Computed values

[DD-PBE0 on HSE06 geometries] corundum (Al2O3), interstitial nitrogen, charge +1, spin 1, about C1 symmetry, nucleus: O with 4 Al at 1.87 to 1.99 Å, 2.47 Å from the atom with the most spin (remark: a lower, rearranged state exists; the ground state is unsure): Fermi contact hyperfine coupling a_iso of ¹⁷O = -9.08 MHz, anisotropic part b of the ¹⁷O hyperfine interaction (A∥ = a_iso + 2b) = -4.13 MHz, ¹⁷O quadrupole coupling constant = 2.39 MHz, local spin population from Voronoi analysis = 0.042 electrons
[r²SCAN on HSE06 geometries] InGaZnO4 (#10), complex formed by substitutional silicon on the gallium site and a zinc vacancy, Ga and Zn ordered in rows, charge 0, spin 1/2, about C1 symmetry, nucleus: O with 1 Ga at 1.89 Å and 1 Zn at 1.99 Å, with the most spin (remark: this charge is never the stable one; in a test radical the isotropic part was over 25% off the all-electron value): Fermi contact hyperfine coupling a_iso of ¹⁷O = -92.7 MHz, anisotropic part b of the ¹⁷O hyperfine interaction (A∥ = a_iso + 2b) = -115 MHz
[DD-PBE0 on HSE06 geometries] monoclinic HfO2 (#14), substitutional carbon on the oxygen site, charge +3, spin 1/2, on the O site with 3 Hf at a mean 2.08 Å, about C1 symmetry, nucleus: O with 1 C at 1.38 Å and 2 Hf at 2.20 Å, 1.38 Å from the atom with the most spin: Fermi contact hyperfine coupling a_iso of ¹⁷O = -11.3 MHz, anisotropic part b of the ¹⁷O hyperfine interaction (A∥ = a_iso + 2b) = -18.9 MHz, ¹⁷O quadrupole coupling constant = -7.36 MHz, local spin population from Voronoi analysis = 0.108 electrons
[DD-PBE0 on HSE06 geometries] bixbyite In2O3 (#206), substitutional iron on the indium site, charge +2, spin 3/2, on the In site with 6 O at a mean 2.18 Å, about S6 symmetry, nucleus: O with 1 Fe at 1.91 Å and 3 In at 2.25 to 2.33 Å, 1.91 Å from the atom with the most spin, mean of 6 alike: Fermi contact hyperfine coupling a_iso of ¹⁷O = -5.89 MHz, anisotropic part b of the ¹⁷O hyperfine interaction (A∥ = a_iso + 2b) = 5.84 MHz, ¹⁷O quadrupole coupling constant = -6.69 MHz, local spin population from Voronoi analysis = -0.038 electrons
[hybrid DFT (HSE06)] hafnon (HfSiO4), hafnium vacancy, charge +1, spin 1/2, about C1 symmetry, nucleus: O with 1 Si at 1.70 Å and 1 Hf at 2.34 Å, with the most spin (remark: the state is in doubt): Fermi contact hyperfine coupling a_iso of ¹⁷O = -42.6 MHz, anisotropic part b of the ¹⁷O hyperfine interaction (A∥ = a_iso + 2b) = -130 MHz, ¹⁷O quadrupole coupling constant = -14.4 MHz, asymmetry parameter η = 0.33, local spin population from Voronoi analysis = 0.876 electrons, s-orbital spin population in the atom's PAW sphere = 0.012 electrons
[PBEsol on HSE06 geometries] C-type Y2O3, oxygen vacancy, charge +1, spin 1/2, about C1 symmetry, nucleus: O with 4 Y at 2.24 to 2.34 Å, 4.54 Å from the atom with the most spin: Fermi contact hyperfine coupling a_iso of ¹⁷O = -7.57 MHz, anisotropic part b of the ¹⁷O hyperfine interaction (A∥ = a_iso + 2b) = -1.92 MHz, ¹⁷O quadrupole coupling constant = 0.62 MHz, local spin population from Voronoi analysis = 0.032 electrons
[PBEsol on HSE06 geometries] low quartz (SiO2), substitutional gold on the silicon site, charge +1, spin 1, about C1 symmetry, nucleus: O with 2 Si at 1.59 to 1.63 Å, 4.06 Å from the atom with the most spin: Fermi contact hyperfine coupling a_iso of ¹⁷O = -1.05 MHz, anisotropic part b of the ¹⁷O hyperfine interaction (A∥ = a_iso + 2b) = -5.89 MHz, ¹⁷O quadrupole coupling constant = -4.34 MHz, local spin population from Voronoi analysis = 0.071 electrons
[DD-PBE0 on HSE06 geometries] ordered Hf0.5Zr0.5O2 (#7), substitutional germanium on the hafnium site, polar orthorhombic phase, Hf and Zr in alternate (001) planes, charge +1, spin 1/2, about C1 symmetry, nucleus: O with 1 Ge at 1.89 Å, 1 Zr at 2.39 Å and 1 Hf at 2.60 Å, with the most spin: Fermi contact hyperfine coupling a_iso of ¹⁷O = -40.0 MHz, anisotropic part b of the ¹⁷O hyperfine interaction (A∥ = a_iso + 2b) = -105 MHz, ¹⁷O quadrupole coupling constant = -9.93 MHz, local spin population from Voronoi analysis = 0.673 electrons